trigonal Be8Mo3Re (P3m1) was studied in r2SCAN meta-GGA, where its Mo 4d PDOS per atom integrated over occupied states equals 5.1, its Mo 4d-band center vs. E_F (occupied states) equals -2.72 eV, its Re 5d PDOS per atom integrated over occupied states equals 5.7 and its Re 5d-band center vs. E_F (occupied states) equals -3.12 eV. orthorhombic B2CsO6Ta (Pmn21) was studied in r2SCAN meta-GGA, where its O 2p PDOS per atom integrated over occupied states equals 4.9 and its oxygen 2p band centre (filled states only, valence band top at zero) equals -2.69 eV. orthorhombic C6H10O2S (Pnma) was studied in r²SCAN+rVV10, where its S 3p PDOS per atom integrated over occupied states equals 1.8 and its sulfur 3p band centre (filled states only, valence band top at zero) equals -5.87 eV. hexagonal GaNi2Ta (P63/mmc) was studied in r2SCAN meta-GGA, where its Ga 4p PDOS per atom integrated over occupied states equals 2.7 and its Ga 4p-band center vs. E_F (occupied states) equals -3.78 eV. orthorhombic ordered Cs0.5Li0.5BiSe2 (Cmcm) was studied in r²SCAN+rVV10, where its Cs 5p PDOS per atom integrated over occupied states equals 6.0, its cesium 5p band centre (filled states only, valence band top at zero) equals -7.78 eV, its Bi 6s PDOS per atom integrated over occupied states equals 2.0, its bismuth 6s band centre (filled states only, valence band top at zero) equals -10.17 eV, its Bi 6p PDOS per atom integrated over occupied states equals 2.3 and its Se 4p PDOS per atom integrated over occupied states equals 4.8. orthorhombic In5RuSc6 (Cmmm) was studied in r2SCAN meta-GGA, where its In 5p PDOS per atom integrated over occupied states equals 2.5 and its In 5p-band center vs. E_F (occupied states) equals -2.76 eV. Within r²SCAN+rVV10, rhombohedral Cl6Li2PbSr (R3) is found to have a Pb 6s PDOS per atom integrated over occupied states of 2.0, a lead 6s band centre (filled states only, valence band top at zero) of -5.76 eV, a Pb 6p PDOS per atom integrated over occupied states of 1.2, a Cl 3p PDOS per atom integrated over occupied states of 5.7 and a chlorine 3p band centre (filled states only, valence band top at zero) of -1.62 eV. monoclinic InTe5Y6 (C2/m) was studied in r²SCAN+rVV10, where its Y 4d PDOS per atom integrated over occupied states equals 2.1, its Y 4d-band center vs. E_F (occupied states) equals -3.13 eV, its In 5s PDOS per atom integrated over occupied states equals 1.2, its In 5s-band center vs. E_F (occupied states) equals -5.85 eV, its In 5p PDOS per atom integrated over occupied states equals 2.7 and its In 5p-band center vs. E_F (occupied states) equals -1.53 eV. Within r²SCAN+rVV10, Cd(IO3)2 (P212121) is found to have a Cd 4d PDOS per atom integrated over occupied states of 9.9, a cadmium 4d band centre (filled states only, valence band top at zero) of -5.89 eV, an I 5p PDOS per atom integrated over occupied states of 2.2, an iodine 5p band centre (filled states only, valence band top at zero) of -4.94 eV, an O 2p PDOS per atom integrated over occupied states of 5.0 and an oxygen 2p band centre (filled states only, valence band top at zero) of -2.25 eV. Within r²SCAN+rVV10, rhombohedral Hf4MgTe8 (R-3m) is found to have a Hf 5d PDOS per atom integrated over occupied states of 2.9, a Te 5s PDOS per atom integrated over occupied states of 1.8, a Te 5s-band center vs. E_F (occupied states) of -11.83 eV, a Te 5p PDOS per atom integrated over occupied states of 4.5 and a Te 5p-band center vs. E_F (occupied states) of -3.44 eV. Within r2SCAN meta-GGA, Zr3TiN4 (Pm-3m) is found to have a Zr 4d PDOS per atom integrated over occupied states of 2.4, a Zr 4d-band center vs. E_F (occupied states) of -4.46 eV, a Ti 3d PDOS per atom integrated over occupied states of 2.5, a Ti 3d-band center vs. E_F (occupied states) of -3.13 eV, a N 2p PDOS per atom integrated over occupied states of 4.2 and a N 2p-band center vs. E_F (occupied states) of -5.27 eV. tetragonal Ir4Si3TiY2 (P-4m2) was studied in r2SCAN meta-GGA, where its Si 3p PDOS per atom integrated over occupied states equals 2.9 and its Si 3p-band center vs. E_F (occupied states) equals -4.25 eV.